Calculated properties

Q: What does optB86b-vdW give for a bilayer of SnSSe (S-Sn-Se from the bottom) on SnS2 in AbC AbC stacking (sites lettered from the bottom, anions in capitals, strained to a common lattice) (remark: not checked against measurements; sensitive to the choice of valence shells)?
A: The interlayer distance between facing atomic planes is 2.872 angstrom.

Task: estimate the rev-vdW-DF2 result for AbA BcB-stacked Janus bilayer WSSe (S-W-Se/Se-W-S) (under a vertical pressure of 2 GPa, sites lettered from the bottom, anions in capitals) (remark: not checked against measurements; sensitive to the choice of valence shells).
Answer: interlayer distance between facing atomic planes 3.025 angstrom

Task: estimate the optB86b-vdW result for a parallel-aligned van der Waals bilayer of WSi2N4 with an AbBcBbA bottom layer and a BcCaCcB top layer (at -2% biaxial strain, sites lettered from the bottom, anions in capitals) (remark: not checked against measurements).
Answer: interlayer distance between facing atomic planes 2.993 angstrom, electrostatic potential step Δφ across the slab (vacuum above minus below) 111.3 mV, ω_shear (rigid layers) 14.0 cm-1, layer-breathing mode (LBM) frequency for rigid layers 27.4 cm-1 and ΔV (electrostatic potential averaged over atomic sites, top layer − bottom layer) 108.6 mV

Q: What does rev-vdW-DF2 give for parallel bilayer GaS with AbbA BccB stacking (under a vertical pressure of 4 GPa, sites lettered from the bottom, anions in capitals) (remark: not checked against measurements)?
A: The interlayer distance between facing atomic planes is 2.699 angstrom, the electrostatic potential step Δφ across the slab (vacuum above minus below) is -37.0 mV, the ω_shear (rigid layers) is 28.8 cm-1, the layer-breathing mode (LBM) frequency for rigid layers is 52.9 cm-1 and the ΔV (electrostatic potential averaged over atomic sites, top layer − bottom layer) is -36.7 mV.

Task: estimate the rev-vdW-DF2 result for ZrSSe/ZrSe2 heterobilayer (top/bottom) in AbC/AcB stacking, upper layer Se-Zr-S bottom to top (sites lettered from the bottom, anions in capitals, strained to a common lattice) (remark: not checked against measurements; sensitive to the choice of valence shells).
Answer: interlayer distance between facing atomic planes 3.060 angstrom

Task: estimate the LDA result for a bilayer of H-WSTe (S-W-Te from the bottom) in AbA BcB stacking (sites lettered from the bottom, anions in capitals) (remark: not checked against measurements).
Answer: interlayer distance between facing atomic planes 3.062 angstrom, electrostatic potential step Δφ across the slab (vacuum above minus below) 2429.2 mV, ω_shear (rigid layers) 19.3 cm-1 and layer-breathing mode (LBM) frequency for rigid layers 27.2 cm-1

Q: What does rev-vdW-DF2 give for a bilayer of BiTeI (I-Bi-Te from the bottom) on BiTeI (Te-Bi-I from the bottom) in AbC AcB stacking (sites lettered from the bottom, anions in capitals) (remark: not checked against measurements; sensitive to the choice of valence shells)?
A: The interlayer distance between facing atomic planes is 3.289 angstrom.

Task: estimate the LDA result for a bilayer of GaSe-type Ga2SSe (S-Ga-Ga-Se from the bottom) on H-MoTe2 in AbA BccB stacking (sites lettered from the bottom, anions in capitals, strained to a common lattice) (remark: not checked against measurements).
Answer: interlayer distance between facing atomic planes 3.124 angstrom, electrostatic potential step Δφ across the slab (vacuum above minus below) 170.9 mV, ω_shear (rigid layers) 18.0 cm-1 and layer-breathing mode (LBM) frequency for rigid layers 26.7 cm-1

Q: What does LDA give for a bilayer of WSiGeN4 (N-Si-N-W-N-Ge-N from the bottom) on WSiGeN4 (N-Ge-N-W-N-Si-N from the bottom) in AbBcBbA BcCaCcB stacking (sites lettered from the bottom, anions in capitals) (remark: not checked against measurements)?
A: The interlayer distance between facing atomic planes is 2.985 angstrom, the electrostatic potential step Δφ across the slab (vacuum above minus below) is 172.2 mV, the ω_shear (rigid layers) is 14.2 cm-1, the layer-breathing mode (LBM) frequency for rigid layers is 22.3 cm-1 and the ΔV (electrostatic potential averaged over atomic sites, top layer − bottom layer) is 167.9 mV.

Q: What does optB86b-vdW give for a parallel bilayer of H-WTe2 on SnS2 in AbC AbA stacking (sites lettered from the bottom, anions in capitals, strained to a common lattice) (remark: not checked against measurements; rough, as the gap is nearly or fully closed; sensitive to the choice of valence shells)?
A: The interlayer distance between facing atomic planes is 3.174 angstrom.

Q: What does LDA give for a bilayer of SnSSe (S-Sn-Se from the bottom) in AbC AcB stacking (sites lettered from the bottom, anions in capitals) (remark: not checked against measurements)?
A: The interlayer distance between facing atomic planes is 2.807 angstrom, the electrostatic potential step Δφ across the slab (vacuum above minus below) is 505.9 mV, the ω_shear (rigid layers) is 19.6 cm-1 and the layer-breathing mode (LBM) frequency for rigid layers is 31.8 cm-1.

Task: estimate the rev-vdW-DF2 result for a bilayer of H-WSeTe (Te-W-Se from the bottom) on H-WSeTe (Se-W-Te from the bottom) in AbA BaB stacking (sites lettered from the bottom, anions in capitals) (remark: not checked against measurements; sensitive to the choice of valence shells).
Answer: interlayer distance between facing atomic planes 3.452 angstrom